{"compound": "titanium", "space_group": "P63/mmc", "system": "6-atom triangular titanium adislands on the (0001) face, unreconstructed, one layer high on the crystal's own sites, 6×6 cell, one bounded by A steps (square microfacets) and one by B steps (triangular microfacets)", "method": "r2SCAN+rVV10 on rescaled PBEsol geometries", "remark": "not checked against measurements; run without spin, though a magnetic state may lie lower; includes the corners and the periodic images", "energy of the A-step island relative to the B-step island [meV]": 257, "A-step minus B-step island energy, normalised by the perimeter length in interatomic spacings [meV]": 24.7}
{"compound": "Ir", "space_group": "Fm-3m", "system": "triangular 6-atom Ir islands on the (111) surface, unreconstructed, one layer high on the crystal's own sites, 6×6 cell, one bounded by A steps (square microfacets) and one by B steps (triangular microfacets)", "method": "RPBE on rescaled PBEsol geometries", "remark": "not checked against measurements; includes the corners and the periodic images", "energy of the A-step island relative to the B-step island [meV]": 534, "A-step minus B-step island energy, normalised by the perimeter length in interatomic spacings [meV]": 51.4}